AuHf2 in I4/mmm, no. 139 by r²SCAN → near-Fermi-level density of states (DOS, window half-width ≈ 0.2 eV) 0.314 states/eV per atom, ⟨vF⟩ 5.492 10⁵ m/s
VMoO5 (vanadyl molybdate), atomically thin sheet, uniaxially strained in-plane by -1%, normal to a shortest lattice vector by r²SCAN (remark: doubtful) → magnetization M 0.1 Bohr magnetons per atom
B2 CoFe, external pressure of 15 GPa by r²SCAN → magnetization M 2.4 Bohr magnetons per atom; vs experiment: CoFe (ordered CsCl type, Pm-3m) at ambient pressure: saturation moment per atom = 2.5 μB (298 K, atomically ordered, approximate value)
V3ReS6Se2 in P3m1, on the lattice of Mo3ReS6Se2 by PBE+D3(BJ) → average nearest-neighbor distance 2.380 Å, mean bond length between the V site and its 6 nearest neighbours 2.370 Å